First-principles data

Mn3Zn10 (Fmm2) was studied in r²SCAN, where its Mn 3d partial density of states at the Fermi level per eV per Mn atom equals 0.62 and its Zn 3d partial density of states at the Fermi level per eV per Zn atom equals 0.007. Sc2CS (R-3m) was studied in r²SCAN, where its Sc 3d partial density of states at the Fermi level per eV per Sc atom equals 0.032, its C 2p partial density of states at the Fermi level per eV per C atom equals 0.024 and its S 3p partial density of states at the Fermi level per eV per S atom equals 0.019. Within r²SCAN, Pt5InGa (P4/mmm) is found to have a Pt 5d partial density of states at the Fermi level per eV per Pt atom of 0.65, an In 5s partial density of states at the Fermi level per eV per In atom of 0.18, an In 5p partial density of states at the Fermi level per eV per In atom of 0.17, a Ga 4s partial density of states at the Fermi level per eV per Ga atom of 0.046 and a Ga 4p partial density of states at the Fermi level per eV per Ga atom of 0.38. Sc2HfZr4 (R3m) was studied in r²SCAN, where its Sc 3d partial density of states at the Fermi level per eV per Sc atom equals 0.99, its Hf 5d partial density of states at the Fermi level per eV per Hf atom equals 0.48 and its Zr 4d partial density of states at the Fermi level per eV per Zr atom equals 0.89.